Computed values

Compound; Symmetry; System; Theory; Result
cadmium mercury zinc telluride (CdHgZn5Te7); R3m, No. 160; -; HSE; "theoretical largest energy gap near the Fermi level 1.314 eV; theoretical ε(lowest unoccupied) − ε(highest occupied) 1.314 eV"
BiClO2Sr(010) surface; P2_1/m, No. 11; 8.4 Å film; r²SCAN+D4; EA 2.03 eV